Sc$_{2}$FeRu$_{4}$RhB$_{2}$ [P4/mbm] by DFT-r2SCAN → mean Bader charge (Sc) 1.60 e, mean Bader charge (Fe) 0.37 e, mean Bader charge (Ru) -0.60 e, mean Bader charge (Rh) -0.59 e, mean Bader charge (B) -0.28 e
tetragonal Rb$_{2}$KInF$_{6}$ by DFT-r2SCAN → mean Bader charge (Rb) 0.91 e, mean Bader charge (K) 0.89 e, mean Bader charge (In) 2.17 e, mean Bader charge (F) -0.81 e